DFT results

We ran MACE-MPA-0+D3(BJ) (machine-learned potential) on monoclinic BiS2 (bismuth disulfide) (space group C2/m, #12) (+1.6% uniaxial strain along [100]) and found that its strain energy is 1.185 meV atom⁻¹ and its uniaxial stress σ (positive in tension) is 1.037 GPa.

When orthorhombic Nb2O5 (niobium pentoxide) (space group Pmmn, #59) (-1% uniaxial strain along [001]) is calculated with CHGNet 0.3.0 (machine-learned potential), the strain energy is 0.683 meV atom⁻¹ and the uniaxial stress σ (positive in tension) is -1.913 GPa.